We ran DFT-HSE06 on orthorhombic V2MoO8 (Cmm2, #35) (+0.75% [100] uniaxial strain) and found that its calculated electronic band gap is 2.03 eV.
We ran optPBE-vdW on HfTiV2Ge2 (Cmcm) (remark: doubtful: it includes the strain energy of another functional's geometry) and found that its ΔE_f is -0.55 eV per atom.
We ran HISS on orthorhombic BaCr2O5 (Pmmn, #59) and found that its calculated electronic band gap is 3.91 eV.
When LaFBr2 (P63/mmc) (on the lattice of LaFI2) is calculated with rev-vdW-DF2, the calculated electronic band gap is 3.67 eV.
When C15b MgLaNi4 (-3% isotropic strain within the (001) plane) is calculated with DFT-PBEsol, the cell volume per atom is 14.1 Å³/atom.
We ran DFT-HSE06 on trigonal Ba2MnO3 (P-3m1, #164) (under an applied pressure of 16 GPa) (remark: doubtful: two programs disagree under PBEsol) and found that its length of lattice vector a is 3.471 Å and its d_max from O to its first coordination shell is 2.591 Å.
When Hg2MgSeTe2 (P3m1) is calculated with vdW-DF3-opt2, the elastic tensor component C44 is 10.47 GPa, the Poisson's ratio (Hill) is 0.360, the polycrystalline P-wave velocity is 2.935 km s⁻¹, the transverse acoustic velocity v_T in polycrystalline form is 1.371 km s⁻¹ and the elastic-constant Debye temperature T_D is 143.6 K.
When orthorhombic TlKS (Pnma, #62) is calculated with DFT (LDA) (remark: doubtful: it relaxed to a cell whose proportions differ from the given one's by over 8%), the directionally averaged hole effective mass (harmonic mean) is 1.222 m₀.